DFT results

## RuPdCuGa in Pmmm
PET-OMAD-S (machine-learned potential) results
lowest ω_opt(Γ) (< 0 if imaginary): 77.92 1/cm

## InAuNi₂ in P4/mmm, fixed Pd₂AuIn cell
AM05 results
remark: doubtful
mean Fermi velocity ⟨vF⟩: 2.440 10⁵ m/s

## AlLa₄Mg in P4/mmm
BEEF-vdW results
formation energy: -0.14 eV per atom

## GaMn in Cmcm, +3.6% [100]/[010] shear strain
r2SCAN results
density of states N(E) averaged over approximately EF ± 0.2 eV: 0.541 states/eV per atom
mean Fermi velocity ⟨vF⟩: 5.155 10⁵ m/s
electron spin polarization in an energy window around EF: -47.30 %
largest local spin magnetic moment μ_spin: 3.564 μB
total energy per atom referenced to zero strain: 2.051 meV per atom
shear stress τ: 1.232 GPa

## ZrHfCN in Pmm2
PET-OMat-S (machine-learned potential) results
remark: without LO-TO splitting
ω_max(Γ): 646 1/cm

## Ni₂PtPdGeSi in P4mm
mBEEF results
cell volume per atom: 12.7 A^3/atom

## Sr2ScAg3 in P4/mmm
WC results
density of states N(E) averaged over approximately EF ± 0.2 eV: 0.786 states/eV per atom

## AlPd₂Y in P6₃/mmc
r2SCAN results
ab-plane electron-phonon resistivity at room temperature: 14.26 uOhm cm
300 K lattice-scattering resistivity along c: 24.31 uOhm cm
EPC constant λ: 0.382
electronic MFP λe (T = 300 K): 7.683 nm

## ZrTlCsF₆ in P312
HSE06 results
theoretical bandgap: 6.30 eV

## MoSnS₄ in R3m
HSE06+D3(BJ) results
formation energy: -0.57 eV per atom

## CaRbCsCl₄ in I4mm, -2.4% (001) biaxial strain
HSE06 results
theoretical min. direct gap: 6.524 eV

## Mg₄Sr₂Ba₂Si₃Ge in I4mm
HSE06 results
cell volume per atom: 27.3 A^3/atom